| Formula | Case | Method | Hf–O(carboxy) bond length, shortest [Å] | Maximum bond length d(Hf–O) to the ligand's carboxyl oxygen [Å] | Hf–N(amine) bond length [Å] | Hf–OH bond length [Å] | Minimum Hf–O(H2O) bond distance [Å] | Hf–H2O bond length (max) [Å] |
|---|---|---|---|---|---|---|---|---|
| aqueous [Hf(C2H4NO2)(C2H5NO2)(OH)(H2O)3]²⁺ | pentagonal bipyramidal, singlet, ligand bound by 1 amine N and 2 carboxyl O, protonated at amine N; ligand, in any protonation state: glycinate | B3LYP-D4/C-PCM with no outer waters | 2.129 | 2.169 | 2.344 | 1.930 | 2.253 | 2.295 |